Computed values

Crystal, Space group, Case, Functional, Remark, Result
AlOs, Pm-3m, "freestanding nanowire (growth direction [100], diameter 0.96 nm), 16 atoms per repeat, as Al8Os8, 300 K, current along the wire", RPBE on rescaled r2SCAN geometries, not checked against measurements; partly reconstructed from the ideal cut, ballistic conductance 11.1 G₀; area-normalized ballistic conductance 1.17 ×10¹⁵ S/m²; Sharvin conductance per unit area relative to the bulk value 0.949; conductivity relative to bulk at the same constant relaxation time 0.536
gaseous WCl, -, name: tungsten monochloride, binary-encounter-Bethe (BEB) theory on G0W0 levels//ωB97X-D3(BJ), not checked against measurements, electron-impact TICS at 70 eV 10.6 Å²; electron-impact TICS at 100 eV 9.91 Å²; electron-impact TICS at 200 eV 7.52 Å²; electron-impact TICS at 500 eV 4.28 Å²; electron-impact TICS at 1000 eV 2.56 Å²